DFT results

Compound	Symmetry	Case	observed	Theory	Remark	Result
Ti2Nb3N5	C2/m	-	-	optB88-vdW	doubtful: it includes the strain energy of another functional's geometry	formation energy from the elements -1.73 eV atom⁻¹
zinc-blende BeSe	-	uniaxial strain ∥ [111]: -2.4%	-	GGA-PBEsol	-	static relative permittivity 7.7
cubic perovskite KTaO3	-	(001) in-plane biaxial strain of +0.8%	unstrained KTaO3 (cubic perovskite, Pm-3m): density = 7.022 g/cm³ (calculated from crystal structure)	GGA-PBEsol	-	mass per unit volume 6.914 g/cm^3; ⟨d_NN⟩ 2.166 angstrom; shortest bond length from O to its first coordination sphere 1.990 angstrom; distance from O to its farthest first-shell neighbor 2.011 angstrom; strain along the (001) plane normal -0.269 %
cubic NaTaO3	No. 221	-	NaTaO3 (orthorhombic perovskite, Pnma): band gap = 4.0 eV	GW (G₀W₀@PBEsol)	-	theoretical E_g (direct) 4.504 eV